Calculated properties

compound	symmetry	case	theory	E_vac − E_VBM [eV]
CsGeH3	P21/m	(001) surface	r2SCAN+rVV10	4.30